Computed values

A neutral vacant Se site (Va_Se) (site 6 of 6) in a sheet of PdCo2Ta4Se12 (38-atom cell) was studied in DFT (PBEsol), where its height between the outermost atoms equals 4.909 Å, its mean outward shift of the defect site's first shell of neighbours equals 0.028 Å and its largest shift of a host atom equals 0.332 Å.